Simulation summary

Formula, Space group, System, Functional, Remark, Result, expt.
AsS, P212121, -, HSE06+D3(BJ), -, calculated widest DOS gap near the Fermi level E_F 2.480 eV; calculated E_gap (HOMO-LUMO) 2.480 eV, "AsS (α-realgar, P21/c): band gap = 2.4 eV"
ScBa2O4(001) surface, I4/mmm, 6.6 Å film, r2SCAN meta-GGA, -, density of states within about 0.2 eV of the Fermi energy 1.297 states/eV per atom, -
Y5SiSe5, C2/m, -, DFT-LDA, doubtful: it includes the strain energy of another functional's geometry, formation energy -1.78 eV/atom, -
AlB2-type CrB2(11-20) surface, -, 5.9 Å film, DFT (PBEsol), -, avg. NN distance r_NN 1.863 Å; film thickness (nucleus to nucleus) 4.571 Å; shortest interatomic contact 1.673 Å, -
SnZr2HfSe8, P-3m1, "niobium on the hafnium site (Nb_Hf), 1 in 4", DSH, doubtful, total magnetic moment per cell 1 μB, -
CuGa4AlO8, F-43m, "neutral H interstitial, 28-atom cell", r2SCAN meta-GGA, "doubtful: a missing or small moment may come from starting with too little spin, or none", density of states within about 0.4 eV of the Fermi energy 0.250 states/eV per atom, -
AlGaBaTe4(100) surface, P4/nbm, 16.8 Å film, DFT-LDA, -, calculated minimum vertical band gap 1.283 eV, -
CoNi2AgAl4, P4/mmm, "neutral Co vacancy, 32-atom cell, from the pure elements", HSE06 hybrid DFT, doubtful: it includes the strain energy of another functional's geometry, defect formation energy 1.10 eV, -